Computed values

According to HSE06 hybrid DFT, a (110)-oriented film of ZnAl$_3$ (about 8 Å thick ({100} on the underlying cubic axes), with In for the outermost Al) (remark: doubtful) has a mean density of states in a window of roughly ±0.2 eV centred on E$_F$ of 0.403 states/eV per atom.
At the HSE06 hybrid DFT level, the (110) surface of cubic PtCuAl (F$\bar{4}$3m) (4.1 Å film) shows a mean density of states in a window of roughly ±0.2 eV centred on E$_F$ of 0.319 states/eV per atom.